Calculated properties

Cu₂Al₂Te₃S [C2] by DFT-HSE06 -> magnetic moment 0.00 μB per atom
AuSn₃Se₂ [P3̄m1] by r2SCAN+rVV10 -> mass density 7.97 g/cm^3, E_hull (compound itself excluded from the hull) 71 meV/atom, E_coh 3.56 eV atom⁻¹, electronic DOS g(EF) 0.28 per eV per atom
orthorhombic silver indium sulfide by Boltzmann equation in the hybrid HSE06 -> off-diagonal fraction κOD/κL at 300 K from phonon Boltzmann transport at the HSE06 level 6.47 %, κL,max/κL,min at 300 K (HSE06, BTE) 1.21, phonon thermal conductivity κph in the direction where it is lowest, from the Boltzmann equation with HSE06 at 300 K 1.36 W/(m K), mean relative phonon linewidth at 300 K (BTE, HSE06) 2.67 %, orientation-averaged phonon thermal conductivity at 300 K calculated with the HSE06 hybrid functional 1.5 W/(m K)
SrZnCo(PO₄)₂ [P1̄] by r2SCAN+U (remark: without scattering by spins) -> lattice thermal conductivity along the a axis at 300 K from the Boltzmann transport equation with r2SCAN+U 2.43 W/(m K), lattice contribution to the thermal conductivity along b at 300 K (Peierls–Boltzmann equation, r2SCAN with a Hubbard U correction) 2.17 W/(m K), phonon thermal conductivity in the c direction at 300 K from the BTE with r2SCAN+U force constants 2.15 W/(m K), phonon thermal conductivity κph in the direction where it is highest, from the Boltzmann equation with r2SCAN+U at 300 K 2.49 W/(m K), average κL at 300 K without isotope scattering (r2SCAN+U, phonon BTE) 2.25 W/(m K)
Ba₄AlSi₃ [Pmm2] by DFT-r2SCAN -> signed spin polarisation of the current (majority +, minority −) 0.00 %, ωp,min over all directions 0.51 eV, largest principal plasma frequency 2.41 eV, resistivity scaling figure of merit ρ0 × λ 69.4 10⁻¹⁶ Ω m², resistivity–mean free path product along the most favorable axis 39.2 10⁻¹⁶ Ω m², highest ρλ among the transport axes 316.9 10⁻¹⁶ Ω m²
AlCl3 [C2/m], (31-2) surface by r2SCAN+rVV10 -> specific surface energy 0.12 J/m^2
sarcopside-type iron(II) phosphate by HSE06, on the structure from r2SCAN+U -> ε∞ 3.01
HoRuSi [Pnma] by DFT-r2SCAN -> V/N 17.5 Å³/atom
Ni₇Sn₈ [P2/m] by DFT-r2SCAN -> magnetic moment 0.00 μB per atom
Cu₂In₂Te₃S [C2] by Boltzmann equation in r2SCAN+rVV10 -> relative coherence contribution to the lattice thermal conductivity at 300 K (dispersion-corrected r2SCAN) 1.27 %, ratio of maximum to minimum directional lattice thermal conductivity at 300 K from the Boltzmann transport equation with the r2SCAN functional 1.08, lattice thermal conductivity along the least conductive direction at 300 K (BTE, r2SCAN) 5.40 W/(m K), average frequency-normalised phonon broadening at 300 K from r2SCAN including dispersion interactions 1.6 %, average κL at 300 K (BTE, r2SCAN) 5.61 W/(m K)
hexagonal zirconium monophosphide [P6₃/mmc] by DFT-r2SCAN -> electrical resistivity of a square nanowire 8 nm wide at 300 K (r2SCAN, with any SOC correction) 45.6 μΩ cm, Drude scattering time τ at 300 K 16.3 fs, ρph(77 K) from Ziman's formula (r2SCAN, with any SOC correction) 3.41 μΩ cm, intraband plasma energy at the r2SCAN level 3.21 eV, (1/ρ)(dρ/dT) of the phonon-limited resistivity at 300 K in r2SCAN with any SOC correction 0.387 % per K, ρ_max/ρ_min over directions (r2SCAN, SOC-corrected where applicable) 1.74
Hf₃O₃N₂ [Cmcm] by Boltzmann equation in r2SCAN -> proportion of κL due to wave-like phonon tunnelling at 300 K (Boltzmann equation, r2SCAN) 2.00 %, ratio of maximum to minimum directional lattice thermal conductivity at 300 K from the Boltzmann transport equation with the r2SCAN functional 1.42, minimum over directions of the r2SCAN lattice thermal conductivity (LTC) at 300 K 12.4 W/(m K), average phonon broadening relative to mode frequency at 300 K from the BTE with the r2SCAN functional 1.40 %, average κL at 300 K (BTE, r2SCAN) 15.47 W/(m K)
Rb2Zn3S4 [Ibam] by Meep, on r2SCAN with the gap of HSE06 -> flat-lens zone efficiency at λ = 532 nm 36.5 %
SrAu₃In₃ [Pmmn] by DFT-r2SCAN -> V/N 23.4 Å³/atom
NbFeB [P6̄2m] by DFT-r2SCAN -> maximum local magnetic moment 1.82 Bohr magnetons, saturation magnetic polarisation Js 0.13 T, modulus of the electron spin polarization P(EF) 28 %, lowest energy among non-FM spin configurations, referenced to FM -128 meV per magnetic atom
InNb3O9 [P21] by DD-r2SCANH with spin-orbit coupling -> calculated band gap Eg 4.83 eV